Simulation summary

CoRuCu2Al8 in #139 by PBEsol (remark: doubtful: the cell and its end members may not have kept one structure) → RuCuAl4–CoCuAl4 mixing energy (P4/mmm endmembers as reference) 7.348 meV atom⁻¹
Sn3SiGe4 in P-43m, neutral Cu interstitial, 32-atom cell, from the pure elements by LDA (remark: doubtful: it includes the strain energy of another functional's geometry) → E_f 1.29 eV
HfVSi4 in #38 by r2SCAN → calculated band gap Eg 0.00 eV
WMoS3Se in Cm, sheet, 1 layer by HSE06@PBE (remark: doubtful) → ionization potential (IP) 6.04 eV